Computed values

G0W0 from r2SCAN (with r2SCAN's spin-orbit coupling added) gives Cs4ZnP2 (space group R-3m) a theoretical minimum direct band gap (G0W0+SOC) of 2.11 eV and a lowest direct bandgap relative to the fundamental bandgap (one-shot GW with spin-orbit interaction) of 0.26 eV.
r2SCAN meta-GGA gives Nb2VC2(10-1) surface (space group C2/c) a surface energy per unit area of 2.11 J m⁻².